{"formula": "Ru(0001), with a full layer of H in fcc hollows", "case": "reaction BuSH → SH* + C4H9* (BuSH = butanethiol), 1.01 nm² cell", "xc": "rev-vdW-DF2//r2SCAN+rVV10", "remark": "not checked against measurements", "ΔEr for forming the adsorbed products from the non-interacting reactants, with the surface annealed [eV]": 0.11}
{"formula": "bare Mo(110)", "case": "reaction Hthd → thd* + H* (by O-H scission; Hthd = 2,2,6,6-tetramethyl-3,5-heptanedione (enol)), 1.54 nm² cell", "xc": "RPBE//r2SCAN+rVV10", "remark": "not checked against measurements", "ΔE_rxn (separated reactants → adsorbed products) [eV]": -1.18}
{"formula": "loss of one Br ligand from Al(CH₃CH(CH₂)CH₃)Br₂* to form Al(CH₃CH(CH₂)CH₃)Br* + Br* on γ-TiAl(110) (Al-terminated)", "xc": "optB88-vdW//rev-vdW-DF2", "remark": "this method puts whole depositions too far uphill", "surface reaction energy ΔE, each adsorbate in its own cell [eV]": 0.13}
{"formula": "reaction Al(acac)(CH3)* → Al(CH3)* + acac* on Rh(111)", "case": "acac: acetylacetonate", "xc": "RPBE//rev-vdW-DF2", "remark": "this method puts whole depositions too far uphill", "surface reaction energy ΔE, each adsorbate in its own cell [eV]": 0.87}
{"formula": "amorphous SiBCN with 8% H (modelled as Si28B24N54C8H10)", "case": "reaction B-C + HF → B-F + H-C of one molecule with one B-C bond, lowest found in a search over such bonds", "xc": "rev-vdW-DF2 on r2SCAN+rVV10 geometries", "remark": "the same calculation in r2SCAN+rVV10 missed its lab check on reaction energies; the glass is a bond-switching model; this glass's gap and easiest reactions may be those of defects", "energy change on reaction, starting from the free gas and the gas-free glass (negative when favoured) [eV]": -2.11}
{"formula": "formation of NH₂NH* and HF* from N₂H₄* and F* on the (001) facet of β-Mo₂N terminated by both molybdenum and nitrogen", "xc": "RPBE//rev-vdW-DF2", "remark": "not checked against measurements", "surface reaction energy ΔE, each adsorbate in its own cell [eV]": 0.87}
{"formula": "amorphous InGaZnO4 with 6.9 OH per nm²", "case": "reaction O-H* + O-SiH3* → (O)2SiH2* + H2 (later ligand exchange; following O-H* + SiH3(NiPr2) → O-SiH3* + HNiPr2; the grafted Si is bonded to one O of the surface), 1.16 nm² cell", "xc": "r2SCAN+rVV10", "remark": "not checked against measurements; may be largely strain; one patch of a glass that a learned potential made", "reaction energy with products at infinite separation [eV]": -0.75, "ΔE_rxn (adsorbed products, before desorption) [eV]": -0.83, "energy of desorption of the gaseous product [eV]": 0.08}
{"formula": "amorphous Si3N4 with 4.3 NH2 and 4.3 NH per nm²", "case": "reaction RuCpEt(CO)2 → RuC9H10O2* (in which the surface's Si-N bond parts; RuCpEt(CO)2 = dicarbonyl(cyclopentadienyl)(ethyl)ruthenium), 1.16 nm² cell", "xc": "ωB97M-V//r2SCAN+rVV10", "remark": "not checked against measurements; its edge-sharing tetrahedra may be unusually reactive; one patch of a glass that a learned potential made; the slab has a lower form", "ΔE_rxn (separated reactants → adsorbed products) [eV]": -0.85}
{"formula": "CH₂OH* → HCHO* + H* on the Mo/Si-terminated (110) surface of tetragonal MoSi₂", "xc": "optB88-vdW//rev-vdW-DF2", "remark": "not checked against measurements", "surface reaction energy ΔE, each adsorbate in its own cell [eV]": -0.79}
{"formula": "amorphous SiO2 with 4.1 OH per nm²", "case": "reaction O-[C3H9Si]* + MoF6 → O-MoF5* + [C3H9Si]F at a full inhibitor layer of (dimethylamino)trimethylsilane (bound by SiMe3(NMe2) + H* → SiC3H9* + C2H7N; 2.8 per nm²), less one molecule per cell,, 1.45 nm² cell", "xc": "r2SCAN+rVV10", "remark": "not checked against measurements; one patch of a glass that a learned potential made; the separated products may be too high; the slab has a lower form", "overall reaction energy, separated reactants to separated products [eV]": -0.16}
{"formula": "CH₂CH(CH)O(a) → CH₂CHO(a) + CH(a) on the iridium (111) surface", "xc": "r2SCAN+rVV10//rev-vdW-DF2", "remark": "not checked against measurements", "surface reaction energy ΔE, each adsorbate in its own cell [eV]": -1.27}
{"formula": "Si(001) 2x1 (rest of the surface covered with H)", "case": "reaction SnH3* + H* → SnH2* + H2(g) (elimination from an adsorbed fragment; the group's H leaves with the other site's H) at the two atoms of one dimer (Ge-SnH3 and Ge-H), 2.36 nm² cell", "xc": "rev-vdW-DF2//r2SCAN+rVV10", "remark": "not checked against measurements; the path's product lies well above the lowest", "reaction energy ΔE with the products at infinite separation [eV]": 1.39, "reaction energy (to the adsorbed products, before desorption) [eV]": 1.33, "volatile by-product desorption energy [eV]": 0.07}
{"formula": "reaction CoH(tmeda)Cl* → Co(tmeda)Cl* + H* on Al/Co-terminated CoAl(110)", "case": "tmeda: tetramethylethylenediamine", "xc": "rev-vdW-DF2", "remark": "this method puts whole depositions too far uphill; the program warned about an electronic state", "surface reaction energy ΔE, each adsorbate in its own cell [eV]": 0.00}
{"formula": "(110) surface of tungsten carrying 0.9 F per nm² on the terrace", "case": "etch step *WF4 + *F → WF5(g) (the W is an adatom, and takes F from the terrace), 1.13 nm² cell", "xc": "RPBE//r2SCAN+rVV10", "remark": "not checked against measurements", "surface reaction energy before product desorption [eV]": 0.63, "ΔEr to the lowest-energy adsorbed product found [eV]": 0.56}
{"formula": "surface reaction BH₂N(C(CH₃)(NCH₃))(CH₃)(ads) → BHN(C(CH₃)(NCH₃))(CH₃)(ads) + H(ads) on Ni(111)", "xc": "optB88-vdW//rev-vdW-DF2", "remark": "not checked against measurements", "surface reaction energy ΔE, each adsorbate in its own cell [eV]": -0.12}
{"formula": "reaction (EtCp)* → cyclo[C(CHCH3)CHCHCHCH]* + H* on Ni/Si-terminated NiSi(111)", "xc": "r2SCAN+rVV10//rev-vdW-DF2", "remark": "not checked against measurements", "surface reaction energy ΔE, each adsorbate in its own cell [eV]": 0.09}